DFT results

Ni (100) surface (space group Fm-3m, No. 225), no spin | DFT (r2SCAN) | surface energy γ: 2.61 J/m² [measured: Ni (Fm-3m): mean surface energy 1.86 J/m² (in ultra high vacuum or helium)]
GdScO2 (space group R-3m, No. 166), B_i | DFT (r2SCAN) | excess volume of the cell with one added B atom over the pristine cell: 3.7 Å3 | total magnetic moment of the cell with one extra B atom relative to the pristine cell: 2.37 μ_B
Mn2Ru3Ga4 (0001) surface (space group P-3m1, No. 164) | DFT (r2SCAN) | surface energy γ: 1.36 J/m²
Y2Ti2Co15 (12-32) surface (space group R-3m, No. 166) | DFT (r2SCAN) | surface energy γ: 2.22 J/m²
Sc3TiN4 (01-18) surface (space group R-3m, No. 166) | DFT (r2SCAN) | workfunction: 2.56 eV
Ba4O3 (space group R-3m) | rev-vdW-DF2 | net magnetic moment μ: 0.00 μ_B/atom
ordered Ge0.1875Si0.8125 (space group P1, No. 1) | an optimally tuned hybrid with spin-orbit coupling | calculated band gap: 1.07 eV
Pb2Cu4CdZnSe8 (space group P-42m, No. 111) | DFT (r2SCAN) | calculated band gap: 0.00 eV
NdTl (space group Pm-3m, No. 221), no spin | DFT (r2SCAN) | formation enthalpy: -0.51 eV per atom
PbMg7Mo16O32 (space group I-42m) | r²SCAN+U | ρ: 5.82 g/cm^3 | decomposition energy (negative if stable): 4 meV per atom
Rb2Ag2ZrS4 (space group C222, No. 21), neutral v_S, S-rich | r²SCAN+rVV10 | defect formation energy: 3.23 eV
α-AgSO4 (space group C2/c, No. 15) | r²SCAN+rVV10 | bulk modulus B: 45 GPa